{"formula": "PbF2", "sg": "R-3m", "case": "O substituting for F, under -3% of biaxial strain in the (111) plane, 1 in 16", "xc": "SevenNet-0 (machine-learned potential)", "substitutional energy [eV]": 2.69}
{"formula": "fluorite CaF2", "case": "Ca-site La (La_{Ca}), 1 in every 8 substituted", "xc": "HSEsol", "remark": "doubtful", "net spin magnetization integrated over the cell [μ_B]": 1, "maximum local spin moment [μ_B]": 0.144}
{"formula": "Sn2SeS3", "sg": "P-3m1, No. 164", "case": "neutral vacancy on the S sublattice (V_{S}), 36 atoms per supercell, pure elements as reference", "xc": "optB88-vdW", "remark": "doubtful: it includes the strain energy of another functional's geometry", "energy of formation [eV]": 1.79}
{"formula": "Mg4TiSiO8", "sg": "P3m1, No. 156", "case": "O-site F (F_{O}) (site 1 of 4), 4.17% F doping", "xc": "PBEsol", "computed largest energy gap near the Fermi level [eV]": 4.385, "computed energy gap between occupied and unoccupied states [eV]": 0.000}
{"formula": "MoNbAs2", "sg": "P-3m1", "case": "(10-10) surface, 11.5 Å film", "xc": "PBE", "work function [eV]": 4.56}
{"formula": "Y3InAlN5", "sg": "Imm2, No. 44", "xc": "r²SCAN", "electron effective mass m* [m0]": 0.36}
{"formula": "(100) WMoSi4 surface", "sg": "C2/m, No. 12", "case": "t_film = 12.2 Å", "xc": "PBE", "work function [eV]": 4.53}
{"formula": "PdTaNbS6", "sg": "Cm, No. 8", "case": "nanosheet, 2-layer stack", "xc": "PBE", "D(E) averaged from about 0.2 eV below to about 0.2 eV above E_F [states/eV per atom]": 0.155}
{"formula": "Mo2SeS3", "sg": "Cm", "xc": "PBE+D3(BJ)", "lattice constant a [angstrom]": 25.14, "length of lattice vector b [angstrom]": 3.180, "unit-cell edge length c [angstrom]": 5.503, "ρ [g/cc]": 5.679, "average nearest-neighbor distance [angstrom]": 2.419, "angle β between the conventional lattice vectors a and c [degrees]": 102.5}
{"formula": "KNa5S6", "sg": "Amm2", "xc": "revPBE", "computed largest energy gap near the Fermi level [eV]": 0.918, "computed energy gap between occupied and unoccupied states [eV]": 0.918}
{"formula": "(10-10) wurtzite ZnSe surface", "sg": "P6_3mc, No. 186", "case": "t_film = 13.8 Å", "xc": "PBEsol+D3(BJ)", "ionization potential [eV]": 5.67, "experimental value": "ZnSe (phase not stated): ionisation energy = 6.82 eV (photothreshold)"}
{"formula": "Cd2Zn2S3Se", "sg": "Pm, No. 6", "xc": "PBEsol+D3(BJ)", "remark": "doubtful: it includes the strain energy of another functional's geometry", "formation energy from the elements [eV atom⁻¹]": -0.68}
{"formula": "Ag", "case": "(0001) thin film, ca. 7 Å thick, outermost silver exchanged for gold", "xc": "PBE", "D(E) averaged from about 0.2 eV below to about 0.2 eV above E_F [states/eV per atom]": 0.303}
{"formula": "Pb3S2Se", "sg": "P-3m1", "xc": "LDA", "remark": "doubtful", "G_Hill [GPa]": 34.16, "Young's modulus (Voigt–Reuss–Hill average) [GPa]": 86.51, "elastic constant C11 [GPa]": 105.6, "elastic constant C12 [GPa]": 31.64, "elastic constant C13 [GPa]": 48.38, "elastic constant C33 [GPa]": 87.10}
{"formula": "GaAl7P8", "sg": "Pm, No. 6", "xc": "PBEsol", "computed largest energy gap near the Fermi level [eV]": 1.645, "computed energy gap between occupied and unoccupied states [eV]": 1.645}
{"formula": "Al2CS", "sg": "P3m1, No. 156", "xc": "LDA", "remark": "doubtful: it includes the strain energy of another functional's geometry", "formation energy from the elements [eV atom⁻¹]": -0.50}
{"formula": "(010) InGa3AsPSb2 surface", "sg": "Cm, No. 8", "case": "t_film = 8.4 Å", "xc": "PBEsol", "surface energy γ [J m-2]": 0.53}
{"formula": "Bi5SbSeTe8", "sg": "Cm", "xc": "PBE+D3", "computed band gap E_g [eV]": 0.18}
{"formula": "LiZrSiP", "sg": "P4/nmm, No. 129", "xc": "PBE", "remark": "doubtful: it includes the strain energy of another functional's geometry", "formation energy from the elements [eV atom⁻¹]": -0.87}
{"formula": "PbBi", "sg": "P4/mmm", "case": "(110) surface, 10.0 Å film", "xc": "PBE", "remark": "doubtful: the k-mesh, or the interpolation on it, may be too coarse", "D(E) averaged from about 0.2 eV below to about 0.2 eV above E_F [states/eV per atom]": 0.651}
{"formula": "MgZn3O4", "sg": "Pm-3m, No. 221", "case": "O-site P (P_{O}) (next to 2 Mg and 4 Zn), 1 in every 16 substituted", "xc": "r²SCAN", "substitutional energy [eV]": 7.13}
{"formula": "MoW2S6", "sg": "Cm, No. 8", "case": "nanosheet, 2-layer stack", "xc": "HSE06@PBE", "remark": "doubtful", "CBM depth below vacuum [eV]": 3.81}
{"formula": "Nb3Mo4", "sg": "C2/m", "xc": "LDA", "D(E) averaged from about 0.2 eV below to about 0.2 eV above E_F [states/eV per atom]": 0.540}
{"formula": "(010) HfTaNbC3 surface", "sg": "Imm2, No. 44", "case": "t_film = 9.0 Å", "xc": "r²SCAN", "work function [eV]": 3.41}
{"formula": "delta-WN", "xc": "LDA", "D(E) averaged from about 0.4 eV below to about 0.4 eV above E_F [states/eV per atom]": 0.506}
{"formula": "LiIn3", "sg": "Pm-3m, No. 221", "xc": "r²SCAN", "remark": "doubtful", "D(E) averaged from about 0.4 eV below to about 0.4 eV above E_F [states/eV per atom]": 0.339}
{"formula": "Ga3Se2S", "sg": "Cm, No. 8", "case": "nanosheet, 1 ML", "xc": "HSE06@PBE", "computed band gap E_g [eV]": 2.98}
{"formula": "Mg2ZnO3", "sg": "I4/mmm", "case": "N substituting for O (next to 2 Mg and 4 Zn), 1 in 15", "xc": "MS2", "computed largest energy gap near the Fermi level [eV]": 2.373, "computed energy gap between occupied and unoccupied states [eV]": 0.000}
{"formula": "(110) zinc-blende GaBi surface", "sg": "F-43m, No. 216", "case": "t_film = 9.0 Å", "xc": "PBE", "remark": "doubtful: the gap is so narrow that the bands may be crossed or inverted", "computed band gap E_g [eV]": 0.10}
{"formula": "W5Mo2", "sg": "Fmmm, No. 69", "xc": "PBEsol", "volume [Å³/atom]": 15.6}
{"formula": "InGaAl3As5", "sg": "R3m", "case": "Si substituting for Al (site 3 of 3), 1 in 12", "xc": "PBE", "lattice constant a [angstrom]": 4.128, "unit-cell edge length c [angstrom]": 50.31, "average of the 4 shortest interatomic distances from the doping site [angstrom]": 2.475, "lattice volume change on a per-atom basis [%]": 0.269}
{"formula": "ZnGeAsP", "sg": "I2_12_12_1, No. 24", "xc": "SevenNet-l3i5 (machine-learned potential)", "formation energy from the elements [eV atom⁻¹]": -0.20}